DFT results

Q: What does HSE06 + SOC give for Ba2ZnBiP (#11)?
A: The electrical conductivity per relaxation time σ/τ of the undoped material at 300 K is 1.1e-05 ×10¹⁸ per Ω m s.

Q: What does DFT-r2SCAN give for a V_Ru^{0} center in double perovskite Ba2HoRuO6 (Ru-rich)?
A: The energy of formation with atoms fixed at their unrelaxed positions is 12.70 eV.

Q: What does DFT-r2SCAN give for the 197Au Mössbauer spectrum of SrAu2Al2 (I4/mmm)?
A: The Au Mössbauer ΔE_Q is 0.04 mm/s, the V_zz(Au) is 0.38 ×10²¹ V/m² and the Au-site field-gradient asymmetry parameter is 0.00.

Task: estimate the r²SCAN+rVV10 result for K3O (#148).
Answer: heat of formation -0.90 eV/atom

Task: estimate the DFT-r2SCAN result for BaMn4O8 (I4/m).
Answer: Weiss constant θ 329 K

Q: What does r²SCAN + SOC give for holes in Sc2Mo3O12 (#60) (remark: The holes are so heavy that they may hop rather than move in bands, which the calculation assumes)?
A: The peak thermoelectric power factor per relaxation time at 600 K is 7.7 ×10¹⁰ W/(m K² s) and the peak thermoelectric power factor per relaxation time at 900 K is 8.2 ×10¹⁰ W/(m K² s).

Task: estimate the DFT-r2SCAN result for CaIrSn3 (#107).
Answer: V_zz(Ir) -0.18 ×10²¹ V/m² and Ir-site field-gradient asymmetry parameter 0.00

Q: What does DFT-r2SCAN give for YAuO2 (#194)?
A: The V_zz(Au) is -37.0 ×10²¹ V/m², the Au-site field-gradient asymmetry parameter is 0.00, the absolute value of eQV_zz/h at the gold nucleus is 490 MHz and the highest-frequency Au NQR line is 245 MHz.

Task: estimate the DFT-r2SCAN result for the 197Au Mössbauer spectrum of CaAu2GaAl (#119).
Answer: Au Mössbauer ΔE_Q -0.96 mm/s, V_zz(Au) -9.01 ×10²¹ V/m² and Au-site field-gradient asymmetry parameter 0.21

Task: estimate the DFT-r2SCAN result for Ag4Al5 (#2).
Answer: width of the hyperbolic frequency range 0.00 eV

Q: What does DFT-r2SCAN give for the 197Au Mössbauer spectrum of NbAuGaAl (#47)?
A: The Au Mössbauer ΔE_Q is 3.06 mm/s, the V_zz(Au) is 28.3 ×10²¹ V/m² and the Au-site field-gradient asymmetry parameter is 0.34.

Q: What does r²SCAN + SOC give for Fe2Si (P-3m1)?
A: The magnetocrystalline anisotropy K is -0.44 MJ/m³ and the MCA energy is -0.058 meV per magnetic atom.